compound; symmetry; theory; hyperbolic bandwidth [eV]; mean imaginary dielectric constant ε₂ due to interband transitions at wavelengths of 800 to 2500 nm
orthorhombic Al2GaZn5; Immm, no. 71; r2SCAN meta-GGA; 0.00; 86
tetragonal As3LiPd4Sr2; P-4m2, no. 115; r2SCAN meta-GGA; 0.00; 24
orthorhombic Bi3PdSr; Pmn21, no. 31; r2SCAN+rVV10; 0.00; 34
triclinic NbO2; P-1, no. 2; r2SCAN meta-GGA; 0.54; 4.9
tetragonal Au4Ba2Sn3Zn; P-4m2, no. 115; r2SCAN meta-GGA; 0.00; 26
tetragonal Cu2La3; P4/mbm, no. 127; r2SCAN meta-GGA; 0.00; 59
orthorhombic AlY2Zn5; Cmcm, no. 63; r2SCAN meta-GGA; 0.00; 40
hexagonal AlN2Zr3; P63/mmc, no. 194; r2SCAN meta-GGA; 0.00; 32
orthorhombic In6LaSn; Cmmm, no. 65; r2SCAN meta-GGA; 0.00; 69
orthorhombic Mg5PdRh2; Pbam, no. 55; r2SCAN meta-GGA; 0.00; 32
In6SnBi4; P-6m2; r2SCAN+rVV10; 0.00; 103
orthorhombic Ba2Pd3Si5; Ibam, no. 72; r2SCAN meta-GGA; 0.00; 36
tetragonal Ni2ScSi2; I4/mmm, no. 139; r2SCAN meta-GGA; 0.00; 30
tetragonal Cu2Mg9Y; I41/amd, no. 141; r2SCAN meta-GGA; 0.00; 63
Ca4MgGa; C2/c; r2SCAN meta-GGA; 0.00; 33
tetragonal AuCaIn3; I4mm, no. 107; r2SCAN meta-GGA; 0.00; 23
monoclinic Au5La4Pd2; P2/m, no. 10; r2SCAN meta-GGA; 0.00; 34
Sr3Cu4Zn2; C2/m; r2SCAN meta-GGA; 0.00; 39
tetragonal Mg2Rh3W; P4/mmm, no. 123; r2SCAN meta-GGA; 0.00; 32
hexagonal AgHfZn; P-6m2, no. 187; r2SCAN meta-GGA; 0.00; 32
monoclinic AsSc6Se5; C2/m, no. 12; r2SCAN meta-GGA; 0.00; 16
monoclinic CP2Sc6Se3; C2/m, no. 12; r2SCAN meta-GGA; 0.12; 3.5
orthorhombic InLa2Pt9; Cmmm, no. 65; r2SCAN meta-GGA; 0.00; 47
La4Pd3Sb8; P-4m2; r2SCAN+rVV10; 0.00; 32
SrPdAg; Cmcm; r2SCAN meta-GGA; 0.00; 20
Ho2Ni3B6; Cmmm; r2SCAN meta-GGA; 0.00; 36
orthorhombic Ag5Al5Mg2; Pmmm, no. 47; r2SCAN meta-GGA; 0.00; 45
rhombohedral Al2BaZn; R3m, no. 160; r2SCAN meta-GGA; 0.00; 39
orthorhombic FeNiY; Imma, no. 74; r2SCAN meta-GGA; 0.00; 39
Ag3AlSn; P21/m; r2SCAN meta-GGA; 0.00; 54
orthorhombic In6La5Sc; Immm, no. 71; r2SCAN meta-GGA; 0.00; 40
CaCuZn3; Cmcm; r2SCAN meta-GGA; 0.00; 45